{"compound": "CdBe3Se4", "space_group": "Pmn21", "method": "r²SCAN+rVV10", "net magnetic moment [μB/atom]": 0.00}
{"compound": "tetragonal Sm3Y2Pt2Pb", "space_group": "P-42m", "method": "DFT (r2SCAN)", "remark": "4f moments left out", "net magnetic moment [μB/atom]": 0.04}
{"compound": "rhombohedral MoSi2P4", "space_group": "R3m", "method": "DFT (r2SCAN)", "net magnetic moment [μB/atom]": 0.00}
{"compound": "monoclinic Mg4Ta6Mo6In2C9", "space_group": "C2/m", "method": "DFT (r2SCAN)", "net magnetic moment [μB/atom]": 0.00}
{"compound": "Bi4Cu8O4S7", "space_group": "P2/m", "method": "r²SCAN+rVV10", "net magnetic moment [μB/atom]": 0.00}
{"compound": "tetragonal Fe6PtInN", "space_group": "I-4m2", "method": "DFT (r2SCAN)", "remark": "the magnetic order is undecided", "net magnetic moment [μB/atom]": 0.00}
{"compound": "tetragonal TiW2MnFe5Al3", "space_group": "I-4m2", "method": "DFT (r2SCAN)", "net magnetic moment [μB/atom]": 0.00}
{"compound": "triclinic Al2V4O13", "space_group": "P-1", "method": "DFT (r2SCAN)", "net magnetic moment [μB/atom]": 0.00}
{"compound": "rhombohedral In2Al5N4", "space_group": "R3m", "method": "DFT (r2SCAN)", "net magnetic moment [μB/atom]": 0.00}
{"compound": "rhombohedral Rb6PbBr8", "space_group": "R-3", "method": "r²SCAN+rVV10", "net magnetic moment [μB/atom]": 0.00}
{"compound": "triclinic Sb3AsI12Br8Cl24", "space_group": "P-1", "method": "rev-vdW-DF2", "net magnetic moment [μB/atom]": 0.00}
{"compound": "monoclinic CaCuVO4F", "space_group": "C2/c", "method": "DFT (r2SCAN)", "net magnetic moment [μB/atom]": 0.00}
{"compound": "hexagonal CaNi12Ge3As4", "space_group": "P-6", "method": "DFT (PBEsol)", "net magnetic moment [μB/atom]": 0.00}
{"compound": "cubic Fe3Co9Al4", "space_group": "Pm-3m", "method": "DFT (r2SCAN)", "net magnetic moment [μB/atom]": 1.31}
{"compound": "cubic Ti2WRe", "space_group": "Fm-3m", "method": "DFT (r2SCAN)", "net magnetic moment [μB/atom]": 0.00}
{"compound": "Au2SiS3", "space_group": "C222", "method": "r²SCAN+rVV10", "net magnetic moment [μB/atom]": 0.00}